Simulation summary

With r2SCAN on r2SCAN+rVV10 geometries, we obtain for a free-standing (112) film of 8 cation layers cut from tetragonal (P42/nmc) HfO2 (indexed on a 3.6 × 3.6 × 5.2 Å cell, with 1 × (O replaced by NH) on each face per 36 Å² cell) (remark: not checked against measurements; it may have no barrier to the lower form; only metastable) a surface formation energy (mean of both faces, relative to the crystal and free NH3 and H2O at 0 K) of 2.21 J/m², a relative energy (references: monoclinic P21/c bulk, free NH3 and free H2O, 0 K) of 773.3 meV per cation and a total-energy change per substitution of NH for O on the bare film, with uptake of NH3 and release of H2O (negative when energetically favoured) of 0.843 eV.
With PBEsol on r2SCAN+rVV10 geometries, we obtain for an unsupported 6-cation-layer ZrO2 (100) slab cleaved from the antipolar Pbca phase (Miller indices referred to a 10.1 × 5.3 × 5.1 Å cell, 2 NH3 adsorbed per 27 Å² surface cell on each side) (remark: not checked against measurements) a surface formation energy (mean of both faces, relative to the crystal and free NH3 at 0 K) of 0.33 J/m², an energy with respect to the bulk monoclinic (P21/c) phase and isolated NH3 at 0 K of 132.2 meV per cation, an energy of the uncleaved crystal above the bulk monoclinic phase (space group P21/c) of 41.0 meV per cation and a mean NH3 uptake energy per molecule, relative to the adsorbate-free film (negative if downhill) of -1.168 eV.